First-principles data

CuPt-ordered GaInP2 (R3m) was studied in r²SCAN+rVV10, where its volume per atom equals 22.8 Å³ per atom. Ga5Au3Sr2 (Ibam) was studied in r2SCAN, where its volume increase of the H-filled structure relative to the unfilled host equals 1.6 %, its mean hydrogen binding energy at interstitial sites equals -0.36 eV, its inserted H per f.u. equals 1, its decomposition energy after filling with hydrogen (negative if stable) equals 39 meV/atom and its ΔV per inserted H atom equals 3.4 Å³. Within r2SCAN, AgSrP (P63/mmc) is found to have a magnetization M of 0.00 μB per atom. Mo2Hg2O7 (P-1) was studied in r2SCAN, where its shear modulus equals 27 GPa and its E equals 67 GPa.